First-principles data

When interstitial fluorine in wurtzite BeO is calculated with hybrid DFT (HSE06) (remark: the guest may have taken a host atom's site; this charge state isn't settled), the distance from the F atom to its nearest neighbour, Be (charge +2) is 1.65 Å.